With r2SCAN, we obtain for MnNiRh2 (space group P4/mmm) a colour CIELAB (L*) of 85, a colour CIELAB (a*) of 2, a colour CIELAB (b*) of 0.00 and a colour CIELAB (C*) of 2.
With r2SCAN, we obtain for BaAl2P2 (space group P21/m) an electron effective mass of 0.40 electron masses.
Calculations on F6TiTlV (space group C2/c) with HSE06 yield a calculated band gap of 2.81 eV.
Calculations on V5W2Fe (space group I4/mmm) with r2SCAN yield a states at the Fermi level per eV per atom of its element (V 3d) of 0.70, a states at the Fermi level per eV per atom of its element (W 5d) of 0.42 and a states at the Fermi level per eV per atom of its element (Fe 3d) of 0.37.
Calculations on Am3BiO3 (space group C2/m) with r2SCAN yield an elastic constant (C46) of 1.2 GPa.
With r²SCAN+rVV10, we obtain for the 121Sb Mössbauer spectrum of Sr2NiCuSb2 (space group P-6m2) a mean isomer shift against InSb of 1.91 mm/s.
Calculations on KAcSnSe3 (space group P21/m) with r²SCAN+rVV10 yield a mean Bader charge (K) of 0.83 e, a mean Bader charge (Ac) of 1.99 e, a mean Bader charge (Sn) of 0.71 e and a mean Bader charge (Se) of -1.17 e.
With r2SCAN, we obtain for AuCu5Y6 (space group Cmmm) a nearest neighbours (Y–Cu) of 2.97 Å and a nearest neighbours (Y–Au) of 3.04 Å.
Calculations on CaLa2O6Ti (space group R-3) with r2SCAN yield an electrons per atom (filled shells, La 5d) of 1.2, a band centre from the valence band top (filled shells, La 5d) of -2.21 eV, an electrons per atom (filled shells, La 4f) of 0.2, a band centre from the valence band top (filled shells, La 4f) of -1.36 eV, an electrons per atom (filled shells, Ti 3d) of 1.9 and a band centre from the valence band top (filled shells, Ti 3d) of -2.74 eV.
With r2SCAN, we obtain for AlAu4Ba2Si3 (space group P-4m2) a permittivity at 633 nm (ε1) of -2.9 and a permittivity at 633 nm (ε2) of 16.
With r2SCAN, we obtain for GeRu2Si (space group Fm-3m) a formation energy of -0.41 eV per atom.
Calculations on Na2SrTe4Th (space group P2/m) with r²SCAN+rVV10 yield an electron density of states mass of 0.91 m_e, an effective density of conduction states at 300 K of 2.2e+19 per cm³, a distance to the next conduction band of 0.84 eV, a hole mass of 1.2 m_e, a hole density of states mass of 3.5 m_e and an effective density of valence states at 300 K of 1.6e+20 per cm³.
With r2SCAN, we obtain for Cs2NaNdF6 (space group Fm-3m) a volume of 19.4 Å³ per atom.
Calculations on IrMoNi (space group Imm2) with r2SCAN yield a resistivity times mean free path along worst axis of 19.1 ×10⁻¹⁶ Ω m².
With r2SCAN, we obtain for Nb14RuIr (space group Cmmm) a states at the Fermi level per eV per atom of its element (Nb 4d) of 0.77, a states at the Fermi level per eV per atom of its element (Ru 4d) of 0.42 and a states at the Fermi level per eV per atom of its element (Ir 5d) of 0.32.
With r2SCAN, we obtain for Cu10MgY (space group Pmmm) a volume of 14.1 Å³ per atom.